HSE06 hybrid DFT predicts that oxygen-site nitrogen next to oxygen-site carbon in hafnium oxide (HfO₂) [Pca2₁] (lowest-energy configuration for each charge state) (remark: not checked against measurements) has an Ω_rel at q = 0 of 3.2 Å^3.